Within r²SCAN+rVV10, substitutional molybdenum on the niobium site (Mo_Nb) in C4 Nb1 Ta2 V1 (R-3m) (1 in 4) is found to have a substitution energy of 1.44 eV.
Within DFT (PBEsol), the (11-20) surface of Mg2NiSi (P63/mmc) (4.1 Å film) is found to have a WF of 3.86 eV.